Computed values

WC gives half-Heusler HoPtBi (remark: not the ground state) a DOS near EF (about ±0.2 eV) of 6.000 states/eV per atom, a mean Fermi speed of 0.327 10⁵ m/s, a spin polarization P close to the Fermi level of -95.98 % and a highest spin magnetic moment among all atomic sites of 3.682 μ_B. DFT-PBEsol predicts that TiNb3Li4 in Im-3m ((111) in-plane biaxial strain of -2%) has a DOS near EF (about ±0.2 eV) of 0.521 states/eV per atom, an E(ε) − E(0) of 6.515 meV per atom and an average of the two in-plane principal stresses (tension taken as positive) of -3.501 GPa. optB88-vdW predicts that Ti5Nb in Pmmm ((010) in-plane biaxial strain of -2.4%) has a DOS near EF (about ±0.2 eV) of 1.663 states/eV per atom and an average of the two in-plane principal stresses (tension taken as positive) of -0.822 GPa. DFT (LDA) gives CoCu in R-3m (under uniaxial strain of +1.5% in the [11-20] direction, other dimensions fixed) a DOS near EF (about ±0.2 eV) of 1.079 states/eV per atom, a mean Fermi speed of 3.226 10⁵ m/s, a spin polarization P close to the Fermi level of -66.10 % and a highest spin magnetic moment among all atomic sites of 1.559 μ_B. DFT-PBE gives Ta2Se5 in Cmmm (at 1.5 GPa) (remark: doubtful: the average over energy may be far from the value at the Fermi level itself, and can even change the other way) a DOS near EF (about ±0.2 eV) of 0.588 states/eV per atom. DFT-PBEsol predicts that TaWGe2Si2 in C2/m ((010) in-plane biaxial strain of +1%) (remark: doubtful: the k-mesh, or the interpolation on it, may be too coarse) has a DOS near EF (about ±0.2 eV) of 0.271 states/eV per atom. DFT-r2SCAN predicts that Si7C in Amm2 ((001) in-plane biaxial strain of -3.6%) has a DOS near EF (about ±0.2 eV) of 0.083 states/eV per atom, an E(ε) − E(0) of 31.14 meV per atom and an average of the two in-plane principal stresses (tension taken as positive) of -8.076 GPa. DFT-r2SCAN gives Fe3CoPt4 in C2/m a DOS near EF (about ±0.2 eV) of 0.495 states/eV per atom, a spin polarization P close to the Fermi level of -43.03 % and a highest spin magnetic moment among all atomic sites of 3.313 μ_B. DFT-r2SCAN predicts that TiCoNiGa in P4mm (keeping the TiCoNiAl lattice) has a DOS near EF (about ±0.2 eV) of 0.421 states/eV per atom, a mean Fermi speed of 4.248 10⁵ m/s, a spin polarization P close to the Fermi level of 27.84 % and a highest spin magnetic moment among all atomic sites of 1.294 μ_B. DFT (LDA) gives Cu3S2 in P4mm a DOS near EF (about ±0.2 eV) of 0.621 states/eV per atom. DFT-PBEsol gives Cd5ZnP2BiAs in Amm2 a DOS near EF (about ±0.2 eV) of 0.101 states/eV per atom. DFT-PBEsol predicts that RuCoNiSi6 in I4mm (external pressure of 6 GPa) has a DOS near EF (about ±0.2 eV) of 0.337 states/eV per atom. r2SCAN+rVV10 predicts that LiBiSe3 in R-3c has a DOS near EF (about ±0.2 eV) of 0.481 states/eV per atom. DFT-r2SCAN gives Fe3TeO6 in R3 a DOS near EF (about ±0.2 eV) of 0.780 states/eV per atom, a spin polarization P close to the Fermi level of -12.79 % and a highest spin magnetic moment among all atomic sites of 3.930 μ_B. DFT-PBEsol predicts that ThCo2Sn2 in P4/nmm (ferromagnetic (110) sheets with alternating magnetization) has a DOS near EF (about ±0.2 eV) of 0.889 states/eV per atom, a spin polarization P close to the Fermi level of 2.56 %, a highest spin magnetic moment among all atomic sites of 0.668 μ_B and a total energy with respect to the ferromagnetically initialised solution of 0.00 meV per Co atom. DFT-PBE gives IrAl2 in P4/mmm a DOS near EF (about ±0.2 eV) of 0.322 states/eV per atom and a mean Fermi speed of 8.477 10⁵ m/s. revTPSS predicts that CrNbS4 in P-6m2 ((0001) in-plane biaxial strain of -1%) (remark: doubtful) has a DOS near EF (about ±0.2 eV) of 0.441 states/eV per atom. TPSS gives perovskite-type Mn4C in Pm-3m (-3% biaxial strain in the (111) plane) (remark: doubtful) a DOS near EF (about ±0.2 eV) of 0.733 states/eV per atom, a spin polarization P close to the Fermi level of 40.38 % and a highest spin magnetic moment among all atomic sites of 3.365 μ_B. DFT-PBEsol predicts that WRu4Ir in Amm2 (uniaxial strain ε = -3.6% along [100]) has a DOS near EF (about ±0.2 eV) of 0.800 states/eV per atom, an E(ε) − E(0) of 32.94 meV per atom and a uniaxial tensile stress (negative in compression) of -21.26 GPa. DFT (LDA) gives Sc2PCl in Fmmm (external pressure of 9 GPa) a DOS near EF (about ±0.2 eV) of 0.543 states/eV per atom. DFT-PBEsol gives tungsten carbide in Cmcm (uniaxial strain ε = -2.4% along [100]) a DOS near EF (about ±0.2 eV) of 0.422 states/eV per atom, a mean Fermi speed of 7.266 10⁵ m/s, an E(ε) − E(0) of 10.78 meV per atom and a uniaxial tensile stress (negative in compression) of -12.41 GPa. RPBE predicts that niobium dioxide in I41/amd ((001) in-plane biaxial strain of -1.5%) has a DOS near EF (about ±0.2 eV) of 0.240 states/eV per atom, an E(ε) − E(0) of 10.84 meV per atom and an average of the two in-plane principal stresses (tension taken as positive) of -10.35 GPa. AM05 predicts that CoFeB in Ima2 has a DOS near EF (about ±0.2 eV) of 0.762 states/eV per atom, a spin polarization P close to the Fermi level of -27.57 % and a highest spin magnetic moment among all atomic sites of 1.935 μ_B. DFT-PBEsol gives ZrGeSb in P4/nmm a DOS near EF (about ±0.2 eV) of 0.344 states/eV per atom. AM05 predicts that rocksalt titanium carbide in Fm-3m has a DOS near EF (about ±0.2 eV) of 0.150 states/eV per atom and a mean Fermi speed of 5.627 10⁵ m/s. SCAN predicts that layered perovskite Sr2MoO4 in I4/mmm (shear strain of +2.25% between the [001] and [100] directions) has a DOS near EF (about ±0.2 eV) of 0.330 states/eV per atom. DFT-r2SCAN gives Ti4CN3 in C2/m ((001) in-plane biaxial strain of +0.75%) a DOS near EF (about ±0.2 eV) of 0.368 states/eV per atom, an E(ε) − E(0) of 1.926 meV per atom and an average of the two in-plane principal stresses (tension taken as positive) of 4.604 GPa. DFT-PBEsol predicts that VNbSiN in R3m (at 3 GPa) has a DOS near EF (about ±0.2 eV) of 0.903 states/eV per atom and a mean Fermi speed of 3.110 10⁵ m/s. WC predicts that RhCu2Al in P4/mmm has a DOS near EF (about ±0.2 eV) of 0.250 states/eV per atom and a mean Fermi speed of 6.274 10⁵ m/s. DFT-PBE predicts that HfNbTi2Si4 in Pmmm ((100) in-plane biaxial strain of +1.5%) has a DOS near EF (about ±0.2 eV) of 0.562 states/eV per atom. DFT (LDA) gives W2ZrS6 in P3m1 (remark: doubtful) a DOS near EF (about ±0.2 eV) of 0.131 states/eV per atom. DFT-PBE predicts that PtCoSi in F-43m has a DOS near EF (about ±0.2 eV) of 0.520 states/eV per atom, a mean Fermi speed of 5.573 10⁵ m/s, a shear modulus (VRH average) of 72.95 GPa, a Hill Young's modulus EH of 195.2 GPa, a second-order elastic constant C11 of 344.8 GPa and a second-order elastic constant C12 of 128.6 GPa.